NiRu2W3 in P4/mmm | HSE06 | min. optical phonon freq. at Γ (imag. as negative) 81.68 1/cm
Ba3CoIr2La6 in P-31m | MACE-MPA-0 (machine-learned potential) | min. optical phonon freq. at Γ (imag. as negative) 26.82 1/cm
Au2PbSn3 in Pn-3m | HSE06 | min. optical phonon freq. at Γ (imag. as negative) 28.54 1/cm
GaHf6Si in P-6m2 | PET-OMAD-S (machine-learned potential) | min. optical phonon freq. at Γ (imag. as negative) 64.60 1/cm
Al2Co3Cu in P3m1 | MACE-MPA-0 (machine-learned potential) | min. optical phonon freq. at Γ (imag. as negative) 67.68 1/cm
MgPbS2Se2Zn2 in Cm | HSE06 | min. optical phonon freq. at Γ (imag. as negative) 30.00 1/cm
Pb4PdPtSr2 in Amm2 | PET-MAD-S 1.6 (machine-learned potential) | min. optical phonon freq. at Γ (imag. as negative) 38.88 1/cm
AuCd4Pt3 in P4/mmm | PET-OMAD-S (machine-learned potential) | min. optical phonon freq. at Γ (imag. as negative) 37.72 1/cm
In2N4ScY in Pmm2 | SOGGA | min. optical phonon freq. at Γ (imag. as negative) 86.64 1/cm | mean high-frequency relative permittivity 7.131 | static refractive index n(0) averaged over directions 2.670
PdS in P63/mmc, +1% biaxial strain parallel to (0001) | MACE-MPA-0 (machine-learned potential) | min. optical phonon freq. at Γ (imag. as negative) 57.46 1/cm
PRbZn in P-6m2 | LDA | min. optical phonon freq. at Γ (imag. as negative) 83.90 1/cm
B2Fe3Tl2 in Cmmm | MACE-MPA-0 (machine-learned potential) | min. optical phonon freq. at Γ (imag. as negative) -31.09 1/cm
TaAg6Sb in P4/mmm | PBEsol | min. optical phonon freq. at Γ (imag. as negative) 70.33 1/cm
AuCuPtSc in Pmmm | PET-OMat-S (machine-learned potential) | min. optical phonon freq. at Γ (imag. as negative) 59.95 1/cm
NiPdSi5Sr in Imm2 | PET-OMat-S (machine-learned potential) | min. optical phonon freq. at Γ (imag. as negative) -90.88 1/cm
Li2RhGa in F-43m, -2.4% biaxial strain in the (001) plane | MACE-MPA-0 (machine-learned potential) | min. optical phonon freq. at Γ (imag. as negative) 171.2 1/cm
SrIr2O6 in P-31m | MACE-MPA-0 (machine-learned potential) | min. optical phonon freq. at Γ (imag. as negative) 94.69 1/cm
C6H6N2O2Te in P-1, pressure: 0.5 GPa | rVV10 | min. optical phonon freq. at Γ (imag. as negative) 36.81 1/cm
Nb5V3 in P4/mmm | PET-OMat-S (machine-learned potential) | min. optical phonon freq. at Γ (imag. as negative) -37.64 1/cm
Sr2CuWO6 in C2/m | SevenNet-l3i5 (machine-learned potential) | min. optical phonon freq. at Γ (imag. as negative) 83.95 1/cm
Cu3Ti4 in I4/mmm | MACE-MPA-0 (machine-learned potential) | min. optical phonon freq. at Γ (imag. as negative) 99.54 1/cm
AgAlY in Imm2 | PET-OMat-S (machine-learned potential) | min. optical phonon freq. at Γ (imag. as negative) 64.63 1/cm
TaW6Al in R-3m | PBEsol | min. optical phonon freq. at Γ (imag. as negative) 108.5 1/cm
tetragonal CHN in I4mm, at 0.5 GPa | HSE06+D3 | min. optical phonon freq. at Γ (imag. as negative) 225.1 1/cm